Calculated properties

When the second transition state in the aqueous cleavage of the Ge-S bond of Ge(OH)3-SGeH3 (a cluster model of sulfur-passivated germanium) by HCl (3 further explicit waters, etchant at 1 mol/L, its parts already together, associative path; at this point: Ge-S breaks) is calculated with B3LYP-D4/C-PCM, the internuclear distance of the scissile Ge–S bond to the leaving group is 2.823 Å and the imaginary-mode frequency ν_i (magnitude) is 63 cm^-1.